First-principles data

* silver in Fm-3m, freestanding [110]-oriented nanowire, 1.51 nm in diameter,, 30 atoms per unit cell: DFT (r2SCAN) (remark: this method missed its lab check on elements' work functions) Φ 4.29 eV
* monoclinic zirconia in P21/c, Mo replacing Zr, total magnetic moment 0 μB for q = +2 and 1 μB for q = +1: HISS (remark: the host also self-traps holes; such barriers missed their lab check, and real ones can be far lower) classical activation energy for hole capture at charge +1, from the CC diagram 0.52 eV, ΔEb for h⁺ capture (Marcus), initial charge state +1 0.38 eV
* gas-phase dissociation CF3COMe⁺ → CF3 + CH3CO⁺, parent molecule: 1,1,1-trifluoroacetone: ωB97M-V//ωB97X-D3(BJ) (remark: not checked against measurements) ΔE_diss(0 K) 0.12 eV
* Sc-substituted polar orthorhombic Hf0.5Zr0.5O2 with Sc on 6.25% of cation sites and 1.56% of the O sites vacant to compensate it, (001) thin film, in-plane biaxial strain +1%, one Hf15Zr15Sc2O63 quasirandom supercell, homogeneous ferroelectric switching along the Pbcm path in which O²⁻ penetrates the cation planes: r2SCAN+rVV10 average relative displacement of anions and cations on polarization reversal 0.713 Å, path-averaged effective charge of an anion -2.05 e
* amorphous SiO2 with 4.1 OH per nm², reaction [C5H13O2Si]* + Ru(dmbd)(CO)3 → [C5H13O2Si]Ru(dmbd)(CO)2* + CO (Ru(dmbd)(CO)3 = tricarbonyl(2,3-dimethylbutadiene)ruthenium) at a full inhibitor layer of trimethoxy(propyl)silane (bound by Si(nPr)(OMe)3 + H* → SiC5H13O2* + CH4O; 2.8 per nm²), 1.45 nm² cell, gas at 10 Pa: transition-state theory on r2SCAN+rVV10 (remark: not checked against measurements; one patch of a glass that a learned potential made; the slab has a lower form; with estimated vibrations) log10 of the net turnover frequency in s⁻¹ at 150 °C, neglecting competing reactions -21.5, log10 of the net turnover frequency in s⁻¹ at 250 °C, neglecting competing reactions -18.1, log10 of the net turnover frequency in s⁻¹ at 350 °C, neglecting competing reactions -15.7
* Pd–Bi pair (neutral atoms, isolated), lowest potential curve found, separated-atom asymptote set to zero: scalar-relativistic ωB97M-V (remark: not checked against measurements) interatomic potential at 0.9 Å 513.6 eV, interatomic potential at 1 Å 326.7 eV, interatomic potential at 1.1 Å 212.3 eV
* disilicon dinitride oxide in Cmc21, vacancy–vacancy complex (V_O–V_O), charge +2, atom: Si with 3 N at 1.75 to 1.77 Å, 1.4 Å from the defect: HSE06 ΔSCF on r2SCAN geometries (remark: such values missed their lab check; the frozen core may make Si's shifts 10 to 20% too large) Si 2p core-level shift relative to the perfect crystal 0.58 eV
* Sr5Al9 in R-3m, r2SCAN structure: DFT (r2SCAN) vF (Fermi-surface average) 5.24 ×10⁵ m/s
* a-InGaZnO4 at a low density of 4.75 g/cm³, In atom (neighbours O at 2.01, 2.06, 2.07 and 2.10 Å; nearest metal Zn at 3.25 Å; 4.76 Å from the defect) at an O vacancy (charge +1; the missing O was bonded to 2 In and 1 Ga; nearest metals Ga at 1.7 Å, In at 2.3 Å, In at 2.3 Å, Ga at 3.3 Å and Zn at 3.3 Å): LAK on r2SCAN geometries (remark: not checked against measurements; a learned potential made the glass; the isotropic part lacks core polarization; this form is never the stable one in HSE06) a_iso(¹¹⁵In) 172 MHz, ¹¹⁵In hyperfine coupling tensor principal component (smallest in magnitude) 167 MHz, principal value of A(¹¹⁵In) with the second-largest magnitude 168 MHz, largest-magnitude eigenvalue of the In-115 hyperfine matrix 182 MHz
* gas-phase reaction BiH → Bi + H: a collision-limit estimate on ωB97M-V//PBE0-D3(BJ) (remark: not checked against measurements; spin-orbit coupling is treated only roughly) upper limit of log10 k∞ (k∞ in s⁻¹) at 200 °C -8.2, upper limit of log10 k∞ (k∞ in s⁻¹) at 300 °C -4.1, upper limit of log10 k∞ (k∞ in s⁻¹) at 400 °C -1.2
* bare Cu(111) surface, ordered monolayer of the thiol C4H10S (R-SH → RS* + ½ H2, R = butyl), packing density 3.64 molecules/nm², 1 per supercell: rev-vdW-DF2 (remark: this kind of calculation missed its lab check; without the metal adatoms that real thiolates bind) molecular layer thickness, taken as the vertical distance from the uncoated surface's top atom to the layer's top atom, H not counted 5.0 Å
* HCl-induced Zr–N bond rupture in the oxidized zirconium nitride surface model Zr(OH)3-NH2 under aqueous conditions, reactants plus 3 explicit H2O, preformed etchant complex conc. 1 M, incoming group attaches to the metal first: ωB97M-V/SMD//B3LYP-D4 (remark: this method missed its lab check; includes the metal's uptake of water; the metal may hold too few waters) G(reactant complex) − G(separated reactants) at 25 °C -145.4 kJ/mol, ΔG_TS1 relative to the sum of the isolated reactants (Zr–Cl bond making, T = 25 °C) -108.8 kJ/mol, ΔG of the intermediate vs. separated reactants (bond intact, new ligand other than H2O on the metal, 25 °C) -143.5 kJ/mol, free energy of the second transition state (Zr–N bond breaking) relative to the isolated reactants at 25 °C -87.0 kJ/mol, relative Gibbs energy of the post-reaction complex (25 °C, separated reactants as zero) -137.0 kJ/mol
* wurtzite-type GaN with scandium on 41.7% of the cation sites, filling adjoining basal planes sequentially, fully relaxed Ga28Sc20N48 supercell: DFT (LDA) (remark: not checked against measurements) longitudinal acoustic velocity along c (open circuit) 7.45 km s⁻¹
* zincblende indium phosphide in F-43m, Ti replacing In, 1E20 defects/cc, defect charge +1, free-carrier scattering off: PBEsol (partly with r2SCAN force constants) + T-matrix and Boltzmann transport (remark: the same calculation in r2SCAN missed its lab check on dopants that give free carriers; the defect's scattering is probably a little low) phonon thermal conductivity at 300 K with mean free paths limited to 20 nm by boundary scattering 3.40 W/(m K), phonon thermal conductivity at 300 K with mean free paths limited to 100 nm by boundary scattering 6.99 W/(m K), phonon thermal conductivity at 300 K with mean free paths limited to 1000 nm by boundary scattering 13.2 W/(m K)
* wurtzite ZnO in P63mc, In migration by the interstitial mechanism, path: the lowest for long-range travel within one plane, charge +3: DFT (PBEsol) (remark: depends on the cell's size; not checked against measurements) ΔP_min, lowest principal value of the transition-state elastic dipole tensor less the orientational average of the ground-state one (P > 0 for expansion) -2.5 eV, middle eigenvalue of ΔP = P_saddle − ⟨P_ground state⟩, with ⟨ ⟩ the average over orientations (positive for lattice expansion) -0.5 eV, maximum eigenvalue of the elastic dipole difference P_saddle − ⟨Pgs⟩, with ⟨ ⟩ the average over orientations (positive = expansive) 2.8 eV
* wurtzite gallium nitride in P63mc, F–vacancy complex (F_N–V_Ga), charge +2, spin 3/2, about Cs symmetry, nucleus: N with 4 Ga at 1.94 to 1.96 Å, 2.98 Å from the atom with the most spin, mean of 2 alike: hybrid DFT (HSE06) (remark: a state with opposed spins is lower; the ground state is unsure) smallest-magnitude principal value of the ¹⁴N hyperfine tensor 0.81 MHz, ¹⁴N HFC principal value Aii (second largest in magnitude) 0.82 MHz, largest-magnitude principal value of the ¹⁴N hyperfine tensor 3.28 MHz, core contribution to A_iso(¹⁴N) -0.78 MHz